Computed values

Compound, Symmetry, Method, E_f [eV/atom]
tetragonal yttrium oxysulphate, "I-42m, #121", r2SCAN, -2.89
tetragonal FeGe₃Ti₄, "I4/mcm, #140", r2SCAN, -0.63
cubic Ga₆Mg₄Pt₇, "Im-3m, #229", r2SCAN, -0.77
monoclinic Ag₈GaIn₂, "C2/m, #12", r2SCAN, -0.01